Calculated properties

* bond-switching model of amorphous SiO$_2$ at normal density, one H2O molecule: rev-vdW-DF2 on r2SCAN+rVV10 geometries (remark: not checked against measurements; the glass is a bond-switching model) dissolution energy at the most favourable site (referenced to the free gas, negative for binding, 5-cell median) -0.48 eV